First-principles data

Calculations on trigonal Mg$_{2}$SnCl$_{6}$ (#162) with r²SCAN+rVV10 yield a mean electron effective mass of 1.10 electron masses. With r2SCAN, we obtain for tetragonal ZnAl$_{2}$Se$_{4}$ (#111) a mean electron effective mass of 0.22 electron masses. Calculations on tetragonal Rb$_{4}$FeSbCl$_{12}$ (#123) with r²SCAN+U+rVV10 yield a mean electron effective mass of 1.30 electron masses. Calculations on orthorhombic Sr$_{2}$ZnSnS$_{5}$ (#36) with r2SCAN yield a mean electron effective mass of 0.31 electron masses. With r²SCAN+rVV10, we obtain for C6H8Cl2N2O2Zn (Pc) a mean electron effective mass of 11.00 electron masses. Calculations on CuMg2O3 (C2/m) with r2SCAN yield a mean electron effective mass of 2.10 electron masses. With r²SCAN+rVV10, we obtain for triclinic RbNpH$_{2}$Cl$_{8}$ (#2) a mean electron effective mass of 11.00 electron masses. With r²SCAN+rVV10, we obtain for monoclinic Li$_{2}$CeYTe$_{4}$ (#10) a mean electron effective mass of 0.53 electron masses. Calculations on triclinic C$_{8}$H$_{10}$N$_{2}$O$_{4}$ (#2) with r²SCAN+rVV10 yield a mean electron effective mass of 5.90 electron masses. With r2SCAN, we obtain for rhombohedral BaGe(SO$_{4}$)$_{2}$ (#166) a mean electron effective mass of 1.40 electron masses. Calculations on orthorhombic LaMgON (#29) with r2SCAN yield a mean electron effective mass of 1.10 electron masses. With r2SCAN, we obtain for SmYO2S (P3m1) a mean electron effective mass of 0.68 electron masses. With r²SCAN+rVV10, we obtain for orthorhombic Sr$_{2}$GaAsTe$_{5}$ (#36) a mean electron effective mass of 0.28 electron masses. Calculations on Na4Cr3VSe8 (R-3m) with r2SCAN yield a mean electron effective mass of 1.20 electron masses. With r²SCAN+rVV10, we obtain for monoclinic Cs$_{2}$Cu$_{2}$NpSe$_{4}$ (#12) a mean electron effective mass of 7.60 electron masses. With r²SCAN+rVV10, we obtain for tetragonal CdBe$_{4}$Te$_{5}$ (#119) a mean electron effective mass of 0.43 electron masses. With r²SCAN+rVV10, we obtain for monoclinic Cs$_{2}$RbTlI$_{4}$ (#10) a mean electron effective mass of 0.61 electron masses. With r²SCAN+rVV10, we obtain for K6OI2Cl2 (C2/m) a mean electron effective mass of 0.52 electron masses. With r²SCAN+rVV10, we obtain for trigonal BaMgZn$_{2}$Br$_{8}$ (#147) a mean electron effective mass of 0.32 electron masses. With r2SCAN, we obtain for orthorhombic Mg$_{8}$B$_{5}$N$_{10}$I (#74) a mean electron effective mass of 0.41 electron masses. With r²SCAN+rVV10, we obtain for triclinic BaSb$_{2}$F$_{12}$ (#2) a mean electron effective mass of 0.81 electron masses. With r²SCAN+rVV10, we obtain for orthorhombic CH$_{4}$N$_{2}$S (#26) a mean electron effective mass of 2.60 electron masses. Calculations on monoclinic Pr$_{2}$Te$_{4}$O$_{11}$ (#15) with r2SCAN yield a mean electron effective mass of 2.00 electron masses. Calculations on Cd2SnSiAs4 (I-4) with r²SCAN+rVV10 yield a mean electron effective mass of 0.06 electron masses. With r²SCAN+U+rVV10, we obtain for trigonal LiTlMnBr$_{6}$ (#149) a mean electron effective mass of 0.27 electron masses. With r²SCAN+rVV10, we obtain for rhombohedral RaTl$_{2}$Po$_{2}$ (#166) a mean electron effective mass of 0.33 electron masses. With r2SCAN, we obtain for rhombohedral Ba$_{3}$LaTa$_{3}$O$_{12}$ (#160) a mean electron effective mass of 2.20 electron masses. With r²SCAN+rVV10, we obtain for monoclinic Rb$_{3}$CeSc$_{2}$Te$_{6}$ (#12) a mean electron effective mass of 0.98 electron masses. Calculations on cubic SrCr$_{3}$Ti$_{4}$O$_{12}$ (#204) with r²SCAN+U yield a mean electron effective mass of 1.20 electron masses. With r²SCAN+rVV10, we obtain for YBiBr6 (C2) a mean electron effective mass of 2.20 electron masses. Calculations on Y$_{2}$Zr$_{2}$O$_{7}$ pyrochlore with r2SCAN yield a mean electron effective mass of 0.82 electron masses. With r2SCAN, we obtain for monoclinic KTa(AsO$_{4}$)$_{2}$ (#12) a mean electron effective mass of 1.10 electron masses.